Computed values

Compound; Symmetry; Theory; Result
C4 Ca1 La1; C2/m; r2SCAN meta-GGA; "λ_dip (reflectance) 520 nm; R at the reflectance dip 1 %"
Co6 La1 Si6; P6/mmm; r2SCAN meta-GGA; "imaginary part of the interband dielectric function at 0.5 eV 55; imaginary part of the interband dielectric function at 0.75 eV 26; imaginary part of the interband dielectric function at 1 eV 24; imaginary part of the interband dielectric function at 1.25 eV 25; imaginary part of the interband dielectric function at 1.5 eV 27; imaginary part of the interband dielectric function at 2 eV 10"
Ir2Cu3; R-3m; r2SCAN meta-GGA; atomic volume 12.9 Å³/atom
Cs2Pd4U6S17; P4/mnc; HSE06 hybrid DFT; calculated VBM–CBM gap 1.70 eV
ZrPd6Au; P4/mmm; r2SCAN meta-GGA; "plasma frequency ω_p 4.33 eV; √⟨v_F²⟩ 4.48 ×10⁵ m/s; electrical resistivity times electron MFP 13.9 ×10⁻¹⁶ Ω m²; minimum plasma energy ħω_p 3.90 eV; plasma frequency along the direction where it is highest 4.53 eV; electrical resistivity times electron mean free path (ρ·λ) for transport along the best axis 12.7 ×10⁻¹⁶ Ω m²"
Pt3 Y2; C2/m; r2SCAN meta-GGA; elastic tensor component C46 -2.5 GPa
Sr3ZnIn; Cmcm; r2SCAN meta-GGA; "Sr 4d PDOS at E_F (states/eV/Sr atom) 0.58; Zn 3d PDOS at E_F (states/eV/Zn atom) 0.007; In 5s PDOS at E_F (states/eV/In atom) 0.020; In 5p PDOS at E_F (states/eV/In atom) 1.00"
Al2 Au8 Mg1; C2/m; r2SCAN meta-GGA; "bare Drude plasma energy 5.98 eV; unscreened plasma energy (minimum over polarisation directions) 5.43 eV; −ε′/ε″ (633 nm) 0.95; solar-weighted absorptance of an optically thick sample 25 %; daylight transmission at 10 nm thickness 26 %; spectral extent of optical hyperbolicity 0.00 eV"